Computed values

According to r2SCAN+rVV10, a shorted capacitor of wurtzite Zn0.67Mg0.33O (0001) between C-ended TiC(111) electrodes (8 cation planes thick, ordered alloy with zigzag chains of the rarer cation, rock-salt TiC strained to fit the film, single domain, at the interface that the polarization points away from) (remark: not checked against measurements; the electrode is strained by up to 6.1%; an electrode reconstructed; an interface reacted; the film reconstructed here) has an areal density of contacts from the film's O to the electrode's Ti of 11.0 per nm², a shortest length of contacts from the film's O to the electrode's Ti of 1.85 Å, a mean length of contacts from the film's O to the electrode's Ti of 1.96 Å, an areal density of contacts from the film's Zn to the electrode's C of 7.3 per nm², a shortest length of contacts from the film's Zn to the electrode's C of 2.06 Å and a mean length of contacts from the film's Zn to the electrode's C of 2.12 Å.
According to HSE06 on r2SCAN geometries, a Ga atom (neighbours O at 1.82, 1.82, 1.87 and 1.87 Å; nearest metal Ga at 2.88 Å; 3.35 Å from the defect) at interstitial H (charge +1; as a hydroxyl; nearest metals Ga at 2.5 Å, Ga at 2.6 Å, In at 2.7 Å, Ga at 3.2 Å and Ga at 3.4 Å) in amorphous In-Ga mixed oxide with a molar In-to-Ga ratio of 1:5 (remark: such values missed their lab check; a learned potential made the glass; includes a lasting rearrangement of the glass) has a quadrupole coupling C_Q of ⁷¹Ga of -21.4 MHz and a field-gradient asymmetry η of 0.72.
At the r2SCAN on r2SCAN+rVV10 geometries level, a surface Si atom (bonded to 3 Si, and to Cl of the adsorbate; 0.2 Å above the adsorbate-free surface's top heavy atom) beside reacted SiCl4 (split into Cl3Si (on Si) and Cl (on Si)) on bare Si(111), with adatoms and rest atoms (2×2) (coverage 0.65 per nm²) (remark: the real surface's full reconstruction is left out; other products may be lower) shows a Bader charge of Si (ground state) of 0.74 e and a Bader charge of Si (with the core hole, counting its charge) of -0.18 e.
At the rev-vdW-DF2 level, an ordered monolayer of the carboxylic acid C12H22O2 (R-COOH → RCOO* + H*, R = undec-10-enyl, H* on a surface anion) on bare GaN(10-10) (4.06 molecules per nm², 2 per cell) (remark: this kind of calculation missed its lab check) shows a monolayer thickness (from the uncoated surface's top atom to the molecules', not counting H) of 12.6 Å.
At the r2SCAN level, antimony substituted for silicon at the coincidence interface between silicon-terminated CoSi2(111) and tantalum-terminated WC-structured TaN(0001) (one solute per 0.86 nm² of interface, lattice-matched at 7:12 surface cells with a 10.9° twist, mismatch strain of -2.2% and -2.2% taken up by TaN) (remark: not checked against measurements; an idealized interface, with no sites tried inside the TaN) shows a segregation energy from a substitutional site in bulk CoSi2 (negative if bound) (most stable site) of -0.17 eV.
At the HSE06 level, extra H atom at an interstitial site near the amorphous ZrO2/amorphous Al2O3 interface (distance to interface 2 = 4.7 Å, in a-Al2O3, CN(O) = 1 at q = +1, CN(Al) = 2 at q = -1) (remark: one site in one model; one charge is only metastable; its depth differs with its charge; this method missed its lab check) shows a transition level above valence band of amorphous ZrO2 (+1/0) of 5.52 eV, a transition level below conduction band of amorphous ZrO2 (+1/0) of -0.45 eV, a transition level above valence band of amorphous Al2O3 (+1/0) of 5.28 eV and a transition level below conduction band of amorphous Al2O3 (+1/0) of 0.16 eV.
According to HSE06-D3//r2SCAN+rVV10, SiMe4 adsorbed on Ge(100)-(2×1), with one OH and one H on each dimer, and every OH on the same side of the row (undissociated, 0.78 molecules/nm²) (remark: not checked against measurements) has an adsorption energy (negative if bound) of -0.45 eV.
At the optB88-vdW on rev-vdW-DF2 geometries level, an ordered monolayer of the amine C10H6F17N (R-NH2 → RNH2*, R = 1H,1H,2H,2H-perfluorodecyl) on bare Rh(111) surface (remark: not checked against measurements; a small difference, which magnifies errors) shows a reaction energy per added molecule (on going from 2.30 to 2.68 per nm², negative if favourable) of -2.6 eV and a reaction energy per added molecule (on going from 2.68 to 3.22 per nm², negative if favourable) of -1.9 eV.
At the rev-vdW-DF2 level, a bilayer of H-MoSTe (Te-Mo-S from the bottom) on H-MoSTe (S-Mo-Te from the bottom) sliding from AbA BcB to AbA CaC stacking (site order: bottom to top, uppercase = anion) (remark: not checked against measurements; sensitive to the choice of valence shells) shows an interlayer binding energy of 22.34 meV/Å², a sliding barrier of 15.08 meV per unit cell, a sliding barrier per area of 1.559 meV/Å² and a peak interlayer shear stress of 408 MPa.
At the r2SCAN+rVV10//rev-vdW-DF2 level, the reaction Ru(CH2CHCHCH2)(PhEt)* → Ru(CH2CHCHCH2)* + PhEt* on Ru(0001) precovered with 5.0 O per nm² (1.59 nm² cell, PhEt: ethylbenzene) (remark: the same calculation in rev-vdW-DF2 missed its lab check on clean surfaces' barriers) shows an energy of the transition state relative to the gas-phase reactant of -2.96 eV and an energy of the transition state less that on the clean surface, both relative to the gas of 0.86 eV.
At the HSE06 level, a V_O carrying 2 extra F atoms near the amorphous Al2O3/orthorhombic Hf0.5Zr0.5O2(100) interface (d_int = 0.7 Å (in a-Al2O3, from interface #1)) (remark: one site in one model; shallow levels aren't counted) shows a stable charge with the Fermi level at the VBM of orthorhombic Hf0.5Zr0.5O2 of 2 e and a stable charge with the Fermi level at the CBM of orthorhombic Hf0.5Zr0.5O2 of 0.00 e.
At the ωB97M-V//r2SCAN+rVV10 level, the etch step (*GeH)(*Si)2Si(OH) + H2O(g) → (*Si)2Si(OH)2 + *GeH2 (H2O breaking the Si-Ge dimer bond) on Si0.5Ge0.5(100) with Si–Ge dimers carrying OH on Si and H on Ge, on alternate sides of the row (initial Si coordination: O at 1.66, Si at 2.35, Si at 2.37, Ge at 2.47 Å, lateral cell area 1.22 nm²) (remark: r2SCAN+rVV10 missed its lab check on barriers; one random arrangement of the alloy) shows an activation barrier (from the adsorbed state) of 1.35 eV, a transition-state energy (relative to the separated reactants) of 0.74 eV and a reverse barrier of 1.88 eV.
According to rev-vdW-DF2, Cu(P(CH3)3)Cp adsorbed on Al/Cu-terminated θ-CuAl2(101) (remark: a bond is so stretched that an adsorbate may be little more than its pieces; some starts fell apart, so it may be short-lived) has a shortest bond from adsorbate Cu to surface Cu of 2.38 Å, a shortest bond from adsorbate Cu to surface Al of 2.51 Å, a shortest bond from adsorbate C to surface Al of 2.18 Å, a Cu-P bond length within the adsorbate of 2.26 Å, a longest C-P bond length within the adsorbate of 1.84 Å and a longest C-C bond length within the adsorbate of 1.45 Å.
At the r2SCAN level, an In atom (bonded to 6 O; 3.88 Å from the defect) at interstitial H (charge -1; as H on metal; nearest metals Zn at 1.6 Å, Zn at 1.7 Å, In at 2.9 Å, In at 3.3 Å and Zn at 3.6 Å) in amorphous In-Zn oxide (In:Zn = 2:1) (remark: not checked against measurements; a learned potential made the glass; usually not the lowest form at this charge; includes a lasting rearrangement of the glass; without the cell's charged background, about 0.2 eV higher per unit of positive charge; with the core hole its sign may differ) shows an initial-state In 1s binding-energy shift (relative to its element's mean in the defect-free film) of -0.31 eV and an initial-state In 1s binding-energy shift (relative to the same atom without the defect) of 0.04 eV.
According to r2SCAN+rVV10, the reaction HF(g) → F(surface) + 1/2 H2(g) on W(110), with half a layer of O in threefold hollows (2×1), after adsorbing 7.1 F per nm² (1.13 nm² cell) (remark: this method missed its lab check; a rebuilt layer, which a real surface needn't reach) has a mean reaction energy (from zero up to this coverage) of -1.13 eV.
At the r2SCAN ΔSCF level, a hydroxyl's O at interstitial H (charge +1) in amorphous In-Ga-Zn oxide (In:Ga:Zn = 4:2:3) (remark: a learned potential made the glass; without the cell's charged background, about 0.2 eV higher per unit of positive charge; some sites aren't minima in HSE06; some sites include a lasting rearrangement of the glass) shows a core-level O 1s binding-energy shift (relative to its element's mean in the defect-free film, mean over 24 sites) of 1.39 eV, a core-level O 1s binding-energy shift (relative to its element's mean in the defect-free film, lowest of 24 sites) of 0.64 eV, a core-level O 1s binding-energy shift (relative to its element's mean in the defect-free film, highest of 24 sites) of 1.94 eV and a core-level O 1s binding-energy shift (relative to its element's mean in the defect-free film, mean over the 4 sites where it's bonded to 3 In) of 1.58 eV.